Computed values

Crystal, System, Functional, Remark, C_Q(¹⁷O) [MHz]
melt-quenched amorphous InGaZnO4 (quench rate 270 K/ps), "O atom (bonded to 2 Ga and 2 Zn at 1.89 to 2.08 Å), undefected host, quenched structure no. 8", LAK on r2SCAN geometries, such values missed their lab check; a learned potential made the glass, -2.28